DFT results

DFT (PBEsol) run on willemite-II silicon nitride, (001) biaxial strain, ε = +1% finished: energy relative to the unstrained cell = 2.069 meV/atom, mean in-plane stress, positive in tension = 3.583 GPa